r²SCAN predicts that InGaAl₃Sb₅ (space group Imm2) has a hole effective mass (harmonic mean over directions) of 0.150 mₑ.

HSE predicts that neutral V_C (site 3 of 4) in Ta₆MoC₇ (space group C2/m) (periodic cell with 42 atoms) has a N(E) within ~0.4 eV of EF of 0.266 states/eV per atom.

rev-vdW-DF2 predicts that MgLa₂InN (space group P4/mmm) has a N(E) within ~0.4 eV of EF of 0.432 states/eV per atom.

GGA-PBEsol gives Au substituting for Cu (next to 6 Ag and 6 Cu) in Ag2Cu7 (space group R-3) (1 in 28) a N(E) within ~0.4 eV of EF of 0.298 states/eV per atom.

GGA-PBEsol predicts that VPdAu (space group I4mm) has a Debye temperature derived from elastic moduli of 322.9 K.

GGA-PBEsol predicts that VFeCo₄B₈ (space group C2/m) has an E_f of -0.46 eV atom⁻¹.

r2SCAN+D3(BJ)-ATM predicts that B_Ge in thortveitite-type indium germanate (space group C2/m) (1/6 substitution) has a total spin moment per cell of 1 Bohr magnetons and a highest spin moment of any atom of 0.400 Bohr magnetons.

MS0 gives K₄TlInCl₆ (space group C2/m) an E_f of -1.71 eV atom⁻¹.

MS-PBEl predicts that HfSe (space group P63/mmc) has a N(E) within ~0.4 eV of EF of 0.343 states/eV per atom.

rev-vdW-DF2 predicts that neutral Coᵢ in Co₉Se₈ (space group I4/mmm) (34-atom simulation cell, Co-rich chemical potentials) (remark: doubtful: it includes the strain energy of another functional's geometry) has a defect formation enthalpy ΔHf of 1.44 eV.

r2SCAN+rVV10 gives P substituting for O (4-fold site) in La2MoO6 (space group I41/acd) (1 in 24) a total spin moment per cell of 1 Bohr magnetons and a highest spin moment of any atom of 0.200 Bohr magnetons.

r²SCAN predicts that SrPbZr2Se6 (space group Pmn21) has a calculated density of 5.944 g cm⁻³, a mean nearest-neighbour (NN) spacing of 2.728 Å, a unit-cell parameter a of 3.975 Å, a length of lattice vector b of 9.217 Å, a unit cell dimension c of 14.51 Å and an average distance between Sr and its 8 nearest neighbours of 3.256 Å.